First-principles data

formula; space group; functional; result
CuHg2GaTe4; #121; DFT (LDA); lowest Γ-point phonon frequency excluding acoustic modes (imaginary reported as negative) 34.58 1/cm
ordered Al1.5In0.5SiO5; #34; DFT (r2SCAN); "lowest Γ-point phonon frequency excluding acoustic modes (imaginary reported as negative) -128.2 1/cm; mean clamped-ion dielectric constant 2.781; orientationally averaged refractive index in the long-wavelength limit 1.668"